{"compound": "(11-20) rhombohedral Y2PTe surface", "space_group": "R-3m", "system": "d_slab = 6.1 Å", "method": "GAM", "work function [eV]": 3.3}